Formula  System  Method  Result
activated complex through which Rh(CH2CHCH2)(CO)2 and BH3 exchange ligands in the gas phase to form RhH(CO)2 and BH2CH2CHCH2  step 1 of the 2-step singlet mechanism  ωB97X-D3(BJ)  B-C distance (bond that the reaction forms) 2.96 Å; B-C Mayer bond order (bond that the reaction forms) 0.04
gaseous BMe2(OMe)  -  PBE0-D3(BJ)  B-C distance (centre to ligand) 1.568 Å; B-O distance (centre to ligand) 1.361 Å; intrinsic atomic orbital charge on the central B 0.49 e; Bader charge on the central B 2.12 e